First-principles data

monoclinic ZrO2 (P21/c), Mg on Zr's site next to Ti on Zr's site, in its lowest form at each charge by DD-r²SCAN (remark: not checked against measurements) -> lowest eigenvalue of the elastic dipole tensor in charge state 0 (positive for lattice expansion) -15.3 eV, second-largest principal component of the elastic dipole tensor for charge state 0 (positive if the defect expands the lattice) -7.5 eV, maximum eigenvalue of the elastic dipole tensor P_ij for q = 0 (positive = expansive) -0.5 eV
cadmium telluride, Cd vacancy adjacent to an As atom occupying a Te lattice site, global-minimum configuration found for each charge state by HSE06 (remark: not checked against measurements) -> lowest principal value of the force dipole tensor at defect charge q = -2, Fermi level at the top of the valence band (positive when it dilates the crystal) -8.0 eV, intermediate principal value of the elastic dipole tensor (positive = expansive) for charge state -2, Fermi level at the VBM -7.1 eV, largest principal value of the elastic dipole tensor in charge state -2 with the Fermi level at the VBM (positive for lattice expansion) -7.1 eV
α-aluminum oxide (R-3c, no. 167), Zr atom occupying an Al lattice site adjacent to a Ge atom occupying an Al lattice site, global-minimum configuration found for each charge state by HSE06 (remark: not checked against measurements) -> lowest principal value of the force dipole tensor at defect charge q = -2, Fermi level at the top of the valence band (positive when it dilates the crystal) 17.3 eV, intermediate principal value of the elastic dipole tensor (positive = expansive) for charge state -2, Fermi level at the VBM 62.3 eV, largest principal value of the elastic dipole tensor in charge state -2 with the Fermi level at the VBM (positive for lattice expansion) 62.3 eV
CuAu-I ordered In0.5Ga0.5As (P-4m2, no. 115), Te atom occupying an As lattice site adjacent to a C atom occupying an As lattice site, ordered alloy, lowest-energy configuration for each charge state by r2SCAN (remark: not checked against measurements) -> lowest eigenvalue of the elastic dipole tensor in charge state 0 (positive for lattice expansion) -6.9 eV, second-largest principal component of the elastic dipole tensor for charge state 0 (positive if the defect expands the lattice) -6.3 eV, maximum eigenvalue of the elastic dipole tensor P_ij for q = 0 (positive = expansive) -5.4 eV
carbon (Fd-3m, no. 227), substitutional Mg adjacent to substitutional Ge, global-minimum configuration found for each charge state by HSE06 -> lowest principal value of the force dipole tensor at defect charge q = -1, Fermi level at the top of the valence band (positive when it dilates the crystal) 38.9 eV, intermediate principal value of the elastic dipole tensor (positive = expansive) for charge state -1, Fermi level at the VBM 63.2 eV, largest principal value of the elastic dipole tensor in charge state -1 with the Fermi level at the VBM (positive for lattice expansion) 64.8 eV
monoclinic hafnia, Ta atom occupying a Hf lattice site adjacent to an Al atom occupying a Hf lattice site, global-minimum configuration found for each charge state by DD-r²SCAN (remark: the supercell may bias an open shell's anisotropy; not checked against measurements) -> lowest principal value of the force dipole tensor at defect charge q = -1, Fermi level at the top of the valence band (positive when it dilates the crystal) -21.8 eV, intermediate principal value of the elastic dipole tensor (positive = expansive) for charge state -1, Fermi level at the VBM -4.2 eV, largest principal value of the elastic dipole tensor in charge state -1 with the Fermi level at the VBM (positive for lattice expansion) -2.1 eV
zinc-blende GaAs (F-43m), As on Ga's site next to Zn on Ga's site, in its lowest form at each charge by HSE06 -> lowest principal value of the force dipole tensor at defect charge q = -1, Fermi level at the top of the valence band (positive when it dilates the crystal) 1.8 eV, intermediate principal value of the elastic dipole tensor (positive = expansive) for charge state -1, Fermi level at the VBM 5.7 eV, largest principal value of the elastic dipole tensor in charge state -1 with the Fermi level at the VBM (positive for lattice expansion) 6.2 eV
wurtzite AlN (P63mc), Ca on Al's site next to Ge on Al's site, in its lowest form at each charge by HSE06 (remark: not checked against measurements) -> lowest eigenvalue of the elastic dipole tensor in charge state 0 (positive for lattice expansion) 14.1 eV, second-largest principal component of the elastic dipole tensor for charge state 0 (positive if the defect expands the lattice) 17.7 eV, maximum eigenvalue of the elastic dipole tensor P_ij for q = 0 (positive = expansive) 19.3 eV
gallium phosphide, Ga vacancy adjacent to a S atom occupying a P lattice site, global-minimum configuration found for each charge state by HSE06 (remark: not checked against measurements) -> lowest principal value of the force dipole tensor at defect charge q = -1, Fermi level at the top of the valence band (positive when it dilates the crystal) -9.2 eV, intermediate principal value of the elastic dipole tensor (positive = expansive) for charge state -1, Fermi level at the VBM -3.8 eV, largest principal value of the elastic dipole tensor in charge state -1 with the Fermi level at the VBM (positive for lattice expansion) -2.3 eV
bcc tantalum, Pd–vacancy pair, most stable configuration on the diffusion path by RPBE (remark: the same calculation in PBEsol missed its lab check) -> minimum principal component of the elastic dipole tensor (positive = expansive) -14.0 eV, middle principal value of the elastic dipole tensor P_ij (positive = expands the crystal) -14.0 eV, largest eigenvalue of the defect force-dipole tensor (positive when the defect expands the lattice) -13.3 eV
calcium fluoride (Fm-3m, no. 225), Ge interstitial, most stable configuration on the diffusion path by r2SCAN (remark: depends on the cell's size; not checked against measurements) -> lowest principal value of the force dipole tensor at defect charge q = +2, Fermi level at the top of the valence band (positive when it dilates the crystal) 12.5 eV, intermediate principal value of the elastic dipole tensor (positive = expansive) for charge state +2, Fermi level at the VBM 12.5 eV, largest principal value of the elastic dipole tensor in charge state +2 with the Fermi level at the VBM (positive for lattice expansion) 13.5 eV
wurtzite BeO (P63mc), interstitial Zn, in the lowest form on its migration path by HSE06 (remark: not checked against measurements) -> lowest principal value of the force dipole tensor at defect charge q = +2, Fermi level at the top of the valence band (positive when it dilates the crystal) 17.5 eV, intermediate principal value of the elastic dipole tensor (positive = expansive) for charge state +2, Fermi level at the VBM 19.4 eV, largest principal value of the elastic dipole tensor in charge state +2 with the Fermi level at the VBM (positive for lattice expansion) 32.0 eV
α-quartz silica (P3221, no. 154), Li interstitial adjacent to a B atom occupying a Si lattice site, global-minimum configuration found for each charge state by r2SCAN (remark: not checked against measurements) -> lowest eigenvalue of the elastic dipole tensor in charge state 0 (positive for lattice expansion) -4.5 eV, second-largest principal component of the elastic dipole tensor for charge state 0 (positive if the defect expands the lattice) -2.1 eV, maximum eigenvalue of the elastic dipole tensor P_ij for q = 0 (positive = expansive) -0.1 eV
hexagonal germania, Mg atom occupying a Ge lattice site, global-minimum configuration found for each charge state by r2SCAN (remark: not checked against measurements) -> lowest principal value of the force dipole tensor at defect charge q = -2, Fermi level at the top of the valence band (positive when it dilates the crystal) -0.7 eV, intermediate principal value of the elastic dipole tensor (positive = expansive) for charge state -2, Fermi level at the VBM 0.6 eV, largest principal value of the elastic dipole tensor in charge state -2 with the Fermi level at the VBM (positive for lattice expansion) 3.1 eV
4H-silicon carbide, Cl atom occupying a C lattice site adjacent to a Be atom occupying a Si lattice site, global-minimum configuration found for each charge state by HSE06 (remark: not checked against measurements) -> lowest principal value of the force dipole tensor at defect charge q = +1, Fermi level at the top of the valence band (positive when it dilates the crystal) 6.6 eV, intermediate principal value of the elastic dipole tensor (positive = expansive) for charge state +1, Fermi level at the VBM 11.1 eV, largest principal value of the elastic dipole tensor in charge state +1 with the Fermi level at the VBM (positive for lattice expansion) 11.7 eV
beta-silicon nitride, Ti atom occupying a Si lattice site adjacent to a Mg atom occupying a Si lattice site, global-minimum configuration found for each charge state by DD-r²SCAN (remark: not checked against measurements) -> lowest principal value of the force dipole tensor at defect charge q = -2, Fermi level at the top of the valence band (positive when it dilates the crystal) 21.7 eV, intermediate principal value of the elastic dipole tensor (positive = expansive) for charge state -2, Fermi level at the VBM 25.7 eV, largest principal value of the elastic dipole tensor in charge state -2 with the Fermi level at the VBM (positive for lattice expansion) 37.6 eV
tetragonal rutile tin dioxide, Cd atom occupying a Sn lattice site, global-minimum configuration found for each charge state by r2SCAN (remark: the supercell may bias an open shell's anisotropy; not checked against measurements) -> lowest principal value of the force dipole tensor at defect charge q = -1, Fermi level at the top of the valence band (positive when it dilates the crystal) 5.5 eV, intermediate principal value of the elastic dipole tensor (positive = expansive) for charge state -1, Fermi level at the VBM 10.4 eV, largest principal value of the elastic dipole tensor in charge state -1 with the Fermi level at the VBM (positive for lattice expansion) 11.9 eV
cubic boron arsenide (F-43m, no. 216), C atom occupying an As lattice site adjacent to a Be atom occupying a B lattice site, global-minimum configuration found for each charge state by HSE06 (remark: not checked against measurements) -> lowest eigenvalue of the elastic dipole tensor in charge state 0 (positive for lattice expansion) -12.4 eV, second-largest principal component of the elastic dipole tensor for charge state 0 (positive if the defect expands the lattice) -7.0 eV, maximum eigenvalue of the elastic dipole tensor P_ij for q = 0 (positive = expansive) -7.0 eV
zirconium silicate (I41/amd, no. 141), La atom occupying a Zr lattice site adjacent to a F atom occupying an O lattice site, global-minimum configuration found for each charge state by r2SCAN (remark: not checked against measurements) -> lowest eigenvalue of the elastic dipole tensor in charge state 0 (positive for lattice expansion) 21.7 eV, second-largest principal component of the elastic dipole tensor for charge state 0 (positive if the defect expands the lattice) 23.7 eV, maximum eigenvalue of the elastic dipole tensor P_ij for q = 0 (positive = expansive) 27.0 eV
gallium nitride, Mn atom occupying a Ga lattice site adjacent to a Ge atom occupying a Ga lattice site, global-minimum configuration found for each charge state by DD-r²SCAN (remark: not checked against measurements) -> lowest eigenvalue of the elastic dipole tensor in charge state 0 (positive for lattice expansion) 3.4 eV, second-largest principal component of the elastic dipole tensor for charge state 0 (positive if the defect expands the lattice) 3.7 eV, maximum eigenvalue of the elastic dipole tensor P_ij for q = 0 (positive = expansive) 4.9 eV
MgO (Fm-3m), Li on Mg's site next to Li on Mg's site, in its lowest form at each charge by HSE06 (remark: the supercell may bias an open shell's anisotropy; not checked against measurements) -> lowest principal value of the force dipole tensor at defect charge q = -1, Fermi level at the top of the valence band (positive when it dilates the crystal) -2.1 eV, intermediate principal value of the elastic dipole tensor (positive = expansive) for charge state -1, Fermi level at the VBM 0.8 eV, largest principal value of the elastic dipole tensor in charge state -1 with the Fermi level at the VBM (positive for lattice expansion) 3.7 eV
boron nitride (F-43m, no. 216), S atom occupying a N lattice site adjacent to a S atom occupying a N lattice site, global-minimum configuration found for each charge state by HSE06 (remark: the pair may not be bound; not checked against measurements) -> lowest principal value of the force dipole tensor at defect charge q = +2, Fermi level at the top of the valence band (positive when it dilates the crystal) 45.4 eV, intermediate principal value of the elastic dipole tensor (positive = expansive) for charge state +2, Fermi level at the VBM 47.5 eV, largest principal value of the elastic dipole tensor in charge state +2 with the Fermi level at the VBM (positive for lattice expansion) 48.4 eV
silicon, Se–vacancy pair, global-minimum configuration found for each charge state by HSE06 -> lowest principal value of the force dipole tensor at defect charge q = -1, Fermi level at the top of the valence band (positive when it dilates the crystal) -17.0 eV, intermediate principal value of the elastic dipole tensor (positive = expansive) for charge state -1, Fermi level at the VBM -6.1 eV, largest principal value of the elastic dipole tensor in charge state -1 with the Fermi level at the VBM (positive for lattice expansion) -4.6 eV
cubic Y2O3 (Ia-3), Ge on Y's site next to Si on Y's site, in its lowest form at each charge by HSE06 (remark: not checked against measurements) -> lowest eigenvalue of the elastic dipole tensor in charge state 0 (positive for lattice expansion) -11.5 eV, second-largest principal component of the elastic dipole tensor for charge state 0 (positive if the defect expands the lattice) -5.9 eV, maximum eigenvalue of the elastic dipole tensor P_ij for q = 0 (positive = expansive) -4.8 eV